Simulation summary

Ru0.75Co0.25Si [P213], random alloy / r2SCAN / mixing enthalpy: 19.8 meV per atom / ΔH_mix/[x(1 − x)]: 0.211 eV per shared site / net spin moment ms: 0.13 Bohr magnetons per atom / deviation from Vegard's law, (V − V_Vegard)/V_Vegard: 1.4 %
Zn0.25Mn0.75S [F-43m], random alloy / r2SCAN / mixing enthalpy: 9.7 meV per atom / ΔH_mix/[x(1 − x)]: 0.103 eV per shared site / net spin moment ms: 0.00 Bohr magnetons per atom / deviation from Vegard's law, (V − V_Vegard)/V_Vegard: 0.3 %
Ni0.75Mg0.25TiO3 [R-3], random alloy / r²SCAN+U / mixing enthalpy: -0.9 meV per atom / ΔH_mix/[x(1 − x)]: -0.025 eV per shared site / net spin moment ms: 0.00 Bohr magnetons per atom
Y0.375Gd0.625NbO4 [C2/c, no. 15], random mixed crystal / r2SCAN / mixing enthalpy: 0.6 meV per atom / net spin moment ms: 0.00 Bohr magnetons per atom
Cu2Hg0.25Co0.75GeS4 [I-42m, no. 121], random mixed crystal / r2SCAN / mixing enthalpy: 3.5 meV per atom / ΔH_mix/[x(1 − x)]: 0.148 eV per shared site / net spin moment ms: 0.00 Bohr magnetons per atom
Rh0.062Ge0.938Se [Pnma, no. 62], random mixed crystal / r²SCAN+rVV10 (remark: The cell didn't keep the structure that is given, since its layers have bonded to each other (one Rh-Se contact between them has closed from 3.36 to 2.47 Å), so its values are those of a distorted form) / mixing enthalpy: 25.6 meV per atom / ΔH_mix/[x(1 − x)]: 0.875 eV per shared site / net spin moment ms: 0.03 Bohr magnetons per atom / ρ_calc: 5.56 g/cc / deviation from Vegard's law, (V − V_Vegard)/V_Vegard: -1.4 %
Cr0.062Mg0.938O [Fm-3m, no. 225], random mixed crystal / r2SCAN / mixing enthalpy: 11.2 meV per atom / ΔH_mix/[x(1 − x)]: 0.381 eV per shared site / net spin moment ms: 0.00 Bohr magnetons per atom / deviation from Vegard's law, (V − V_Vegard)/V_Vegard: 0.4 %
CuFe0.75Al0.25S2 [I-42d, no. 122], random mixed crystal / r2SCAN / mixing enthalpy: 5.2 meV per atom / ΔH_mix/[x(1 − x)]: 0.111 eV per shared site / net spin moment ms: 0.00 Bohr magnetons per atom
SrAs1.5Ru0.5O6 [P-31m, no. 162], random mixed crystal / r2SCAN / mixing enthalpy: 9.9 meV per atom / ΔH_mix/[x(1 − x)]: 0.238 eV per shared site / net spin moment ms: 0.00 Bohr magnetons per atom
Co0.067Al0.933P [F-43m, no. 216], random mixed crystal / r2SCAN / mixing enthalpy: 36.6 meV per atom / ΔH_mix/[x(1 − x)]: 1.176 eV per shared site / net spin moment ms: 0.07 Bohr magnetons per atom / deviation from Vegard's law, (V − V_Vegard)/V_Vegard: 0.9 %
La3Ir0.5Ta0.5O7 [Cmcm, no. 63], random mixed crystal / r2SCAN / mixing enthalpy: 0.8 meV per atom / ΔH_mix/[x(1 − x)]: 0.036 eV per shared site / net spin moment ms: 0.00 Bohr magnetons per atom
Cu2Hg0.75Fe0.25GeS4 [I-42m], random alloy / r2SCAN / mixing enthalpy: 2.5 meV per atom / net spin moment ms: 0.00 Bohr magnetons per atom